Calculated properties

When a (11-20) slab of rhombohedral ScInNP (R3m, No. 160) (d_slab = 7.5 Å) is calculated with PET-MAD-S 1.6+D3(BJ) (machine-learned potential), the specific surface energy is 0.91 J/m^2.